Computed values

With r2SCAN, we obtain for the C_{N} defect (next to 3 Al and 1 Sc) in hexagonal ScGaAlN3 (space group P6_3mc) (1 in 18) a total spin moment ms of the cell of 1 μB and a maximum local spin moment of 0.522 μB.
With rVV10, we obtain for the Zn_{Sb} defect (site 3 of 3) in trigonal ScGeSb3Te7 (space group P3m1) (1 in 9) (remark: doubtful: the moment doesn't fit the electron count, so bands are partly filled on this k-mesh) a total spin moment ms of the cell of 0.664 μB and a maximum local spin moment of 0.103 μB.
Calculations on the Pb_{Ag} defect in trigonal RbKAg2Te2 (space group P-3m1) (1 in 8) with MGGAC yield a total spin moment ms of the cell of 1 μB and a maximum local spin moment of 0.300 μB.
With r2SCAN+rVV10, we obtain for the Co_{Pb} defect (site 1 of 2) in orthorhombic Pb3O4 (space group Pbam) (1 in 12) a total spin moment ms of the cell of 1 μB and a maximum local spin moment of 0.872 μB.
Calculations on the Sc_{Zn} defect (site 2 of 3) in 6H-ZnS (1 in 18) with r2SCAN (remark: doubtful: the moment doesn't fit the electron count, so bands are partly filled on this k-mesh) yield a total spin moment ms of the cell of 0.875 μB and a maximum local spin moment of 0.554 μB.
Calculations on Ir substituting for Co (next to 5 Co, 8 Fe and 1 Ni) in Fe6Co4PtNi (space group Amm2) (1 in 12) with r2SCAN (remark: doubtful) yield a total spin moment ms of the cell of 76.4 μB.
Calculations on the neutral Vac_{Mg} defect in tetragonal MgZn2S3 (space group I-4m2) (30-atom cell) with r2SCAN yield a total spin moment ms of the cell of 2 μB and a maximum local spin moment of 0.264 μB.
Calculations on Ta substituting for W (site 1 of 2) in Mn3WO6 (space group R-3) (1 in 4) with AK13 (remark: not the ground state) yield a total spin moment ms of the cell of 59 μB and a maximum local spin moment of 4.553 μB.
With PBEsol, we obtain for the neutral Vac_{Cs} defect (next to 6 H) in monoclinic Cs5H4Br (space group C2/m) (30-atom cell) a total spin moment ms of the cell of 1 μB and a maximum local spin moment of 0.113 μB.
Calculations on the Se_{I} defect in monoclinic H6AlO4I (space group C2/c) (1 in 4) with PBEsol yield a total spin moment ms of the cell of 1 μB and a maximum local spin moment of 0.498 μB.
Calculations on the Mn_{Al} defect in alpha-Al2O3 (1 in 16) with r2SCAN yield a total spin moment ms of the cell of 4 μB and a maximum local spin moment of 3.683 μB.
Calculations on the Hg_{Zn} defect in rhombohedral ZnBi2MnO6 (space group R3) (1 in 4) with PBEsol yield a total spin moment ms of the cell of 12 μB and a maximum local spin moment of 2.465 μB.
Calculations on the Pt_{Sc} defect in delafossite ScCuO2 (space group R-3m) (1 in 7) with r2SCAN+rVV10 yield a total spin moment ms of the cell of 1 μB and a maximum local spin moment of 0.620 μB.
Calculations on P substituting for O (site 4 of 11) in Ca5Ge3O11 (space group P-1) (1 in 22) with PBEsol yield a total spin moment ms of the cell of 1 μB and a maximum local spin moment of 0.387 μB.
With GAM, we obtain for the Fe_{Cu} defect (site 2 of 5) in tetragonal Y2Cu7Al (space group P-4m2) (1 in 28) (remark: doubtful) a total spin moment ms of the cell of 0.000 μB.
With r2SCAN, we obtain for the Pd_{Zn} defect in stannite-type Cu2ZnSnS4 (1 in 4) (remark: doubtful: the moment doesn't fit the electron count, so bands are partly filled on this k-mesh) a total spin moment ms of the cell of 0.621 μB and a maximum local spin moment of 0.202 μB.
With PBEsol+SOC, we obtain for a neutral In vacancy (site 3 of 5) in In2PAs (space group Pmm2) (32-atom cell) (remark: doubtful: the moment doesn't fit the electron count, so bands are partly filled on this k-mesh) a total spin moment ms of the cell of 0.836 μB, a maximum local spin moment of 0.231 μB and a largest orbital moment magnitude on any atom of 0.008 μB.
With r2SCAN, we obtain for the Cr_{Sn} defect (site 1 of 2) in rhombohedral SnS2 (space group R-3m) (1 in 12) a total spin moment ms of the cell of 2 μB and a maximum local spin moment of 2.859 μB.
Calculations on the Ti_{Ag} defect in tetragonal AgInTe2 (space group I-42d) (1 in 8) with r2SCAN+rVV10 (remark: doubtful: the moment doesn't fit the electron count, so bands are partly filled on this k-mesh) yield a total spin moment ms of the cell of 2.305 μB and a maximum local spin moment of 1.604 μB.
With LDA, we obtain for the neutral Vac_{Cd} defect (site 2 of 2) in rhombohedral Mg2Cd2Zn3O7 (space group R3m) (42-atom cell) a total spin moment ms of the cell of 1.986 μB and a maximum local spin moment of 0.459 μB.
With r2SCAN, we obtain for the neutral Vac_{Ga} defect in orthorhombic CsGaH4 (space group Pnma) (48-atom cell) a total spin moment ms of the cell of 1 μB and a maximum local spin moment of 0.015 μB.
Calculations on Ga substituting for Ti in Ba2ZrTiO6 (space group Fm-3m) (1 in 4) with PBEsol (remark: doubtful) yield a total spin moment ms of the cell of 0.291 μB and a maximum local spin moment of 0.026 μB.
With TASK, we obtain for the Zr_{Ag} defect in orthorhombic AgCu2PS4 (space group Pmn2_1) (1 in 4) a total spin moment ms of the cell of 0.995 μB and a maximum local spin moment of 0.438 μB.
Calculations on the Sb_{Cd} defect (next to 4 Te) in orthorhombic Cd4STe3 (space group Pmm2) (1 in 16) with HISS (remark: doubtful) yield a total spin moment ms of the cell of 1 μB.